SevenNet-l3i5 (machine-learned potential) predicts that monoclinic Zn4TeSeS2 [No. 8] (1/1 superlattice) has an isotropic shear modulus μ (Hill approximation) of 20.41 GPa, a Hill Young's modulus E_H of 54.69 GPa, an ω_max(Γ) of the simulation cell of 274.9 cm^-1, a Poisson's ratio (Voigt–Reuss–Hill average) of 0.340, a polycrystalline longitudinal elastic wave velocity v_l of 4.220 km/s and an aggregate shear-wave velocity V_S of 2.080 km/s.
PET-MAD-S 1.6 (machine-learned potential) gives orthorhombic In2GaAlSb2As2 [No. 25] (2/2 superlattice) an isotropic shear modulus μ (Hill approximation) of 26.42 GPa, a Hill Young's modulus E_H of 67.85 GPa, an ω_max(Γ) of the simulation cell of 333.7 cm^-1, a Poisson's ratio (Voigt–Reuss–Hill average) of 0.284, a hardness (Vickers, empirical estimate) of 3.989 GPa and a polycrystalline longitudinal elastic wave velocity v_l of 4.099 km/s.
MACE-MPA-0 (machine-learned potential) gives monoclinic PdNiSiGe [No. 6] (1/1 superlattice) an isotropic shear modulus μ (Hill approximation) of 56.39 GPa, a Hill Young's modulus E_H of 148.8 GPa and an ω_max(Γ) of the simulation cell of 348.7 cm^-1.
EAM (force field) predicts that tetragonal Ta4MoWCo2 [No. 129] (2/2 superlattice) has an isotropic shear modulus μ (Hill approximation) of 51.74 GPa, a Hill Young's modulus E_H of 140.8 GPa, a Poisson's ratio (Voigt–Reuss–Hill average) of 0.361, a polycrystalline longitudinal elastic wave velocity v_l of 4.029 km/s, an aggregate shear-wave velocity V_S of 1.880 km/s and a Debye characteristic temperature from elastic data of 250.6 K.
PET-OMat-S (machine-learned potential) gives hexagonal Ta2NbC3 [No. 189] an isotropic shear modulus μ (Hill approximation) of 112.2 GPa, a Hill Young's modulus E_H of 295.9 GPa, an elastic stiffness coefficient c11 of 447.5 GPa, an elastic stiffness coefficient c12 of 179.8 GPa, an elastic stiffness coefficient c13 of 145.5 GPa and an elastic stiffness coefficient c33 of 626.3 GPa.
PET-OMat-S (machine-learned potential) gives CoNiSi2Ge2 [P4mm] (1 + 1 superlattice) an isotropic shear modulus μ (Hill approximation) of 38.62 GPa, a Hill Young's modulus E_H of 105.5 GPa and an ω_max(Γ) of the simulation cell of 327.3 cm^-1.
PET-OMat-S (machine-learned potential) gives rhombohedral ordered NbMo1.5W1.5 [No. 166] (1/1 superlattice) an isotropic shear modulus μ (Hill approximation) of 100.0 GPa, a Hill Young's modulus E_H of 264.6 GPa, an elastic stiffness coefficient c11 of 376.6 GPa, an elastic stiffness coefficient c12 of 178.4 GPa, an elastic stiffness coefficient c13 of 192.7 GPa and an elastic stiffness coefficient c33 of 360.1 GPa.
EAM (force field) predicts that hexagonal PdPtAu2 [No. 187] (1/1 superlattice) has an isotropic shear modulus μ (Hill approximation) of 37.31 GPa, a Hill Young's modulus E_H of 105.1 GPa, an elastic stiffness coefficient c11 of 247.9 GPa, an elastic stiffness coefficient c12 of 175.2 GPa, an elastic stiffness coefficient c13 of 148.4 GPa and an elastic stiffness coefficient c33 of 273.2 GPa.
MACE-MPA-0 (machine-learned potential) gives trigonal MoWSi2C4 [No. 156] (1/1 superlattice) an isotropic shear modulus μ (Hill approximation) of 92.08 GPa, a Hill Young's modulus E_H of 235.3 GPa and an ω_max(Γ) of the simulation cell of 681.3 cm^-1.
MEAM (force field) predicts that hexagonal Ni2MnFe [No. 187] (1/1 superlattice) has an isotropic shear modulus μ (Hill approximation) of 67.02 GPa, a Hill Young's modulus E_H of 177.7 GPa, an elastic stiffness coefficient c11 of 273.4 GPa, an elastic stiffness coefficient c12 of 136.5 GPa, an elastic stiffness coefficient c13 of 109.2 GPa and an elastic stiffness coefficient c33 of 276.4 GPa.
LDA predicts that WS2 [P63/mmc] has an isotropic shear modulus μ (Hill approximation) of 48.92 GPa, a Hill Young's modulus E_H of 116.8 GPa, an elastic stiffness coefficient c11 of 265.2 GPa, an elastic stiffness coefficient c12 of 57.41 GPa, an elastic stiffness coefficient c13 of 11.06 GPa and an elastic stiffness coefficient c33 of 54.09 GPa. When WS2 (P63/mmc) is measured, the Young's modulus is 302.4 GPa (monolayer).
Stillinger-Weber (force field) gives CdHgSSe [P222] (2 + 2 superlattice) an isotropic shear modulus μ (Hill approximation) of 27.96 GPa, a Hill Young's modulus E_H of 72.31 GPa, a Poisson's ratio (Voigt–Reuss–Hill average) of 0.293, a polycrystalline longitudinal elastic wave velocity v_l of 3.785 km/s, an aggregate shear-wave velocity V_S of 2.048 km/s and a Debye characteristic temperature from elastic data of 228.5 K.
PET-MAD-S 1.6 (machine-learned potential) gives triclinic Hf3ZrSiCN2 [No. 1] (2/2 superlattice) an isotropic shear modulus μ (Hill approximation) of 100.4 GPa, a Hill Young's modulus E_H of 249.6 GPa, a Poisson's ratio (Voigt–Reuss–Hill average) of 0.243, a polycrystalline longitudinal elastic wave velocity v_l of 5.386 km/s, an aggregate shear-wave velocity V_S of 3.137 km/s and a Debye characteristic temperature from elastic data of 428.4 K.
PET-MAD-S 1.6 (machine-learned potential) predicts that trigonal Al2NP [No. 156] has an isotropic shear modulus μ (Hill approximation) of 67.59 GPa, a Hill Young's modulus E_H of 171.4 GPa, an elastic stiffness coefficient c11 of 203.3 GPa, an elastic stiffness coefficient c12 of 71.60 GPa, an elastic stiffness coefficient c13 of 73.27 GPa and an elastic stiffness coefficient c33 of 274.6 GPa.
SevenNet-0 (machine-learned potential) predicts that orthorhombic YIrMg [No. 74] has an isotropic shear modulus μ (Hill approximation) of 21.23 GPa, a Hill Young's modulus E_H of 58.89 GPa and an ω_max(Γ) of the simulation cell of 306.0 cm^-1.
PET-OMat-S (machine-learned potential) predicts that tetragonal MnCoPtNi [No. 123] has an isotropic shear modulus μ (Hill approximation) of 90.02 GPa, a Hill Young's modulus E_H of 228.7 GPa, an elastic stiffness coefficient c11 of 250.0 GPa, an elastic stiffness coefficient c12 of 138.0 GPa, an elastic stiffness coefficient c13 of 127.5 GPa and an elastic stiffness coefficient c33 of 213.0 GPa.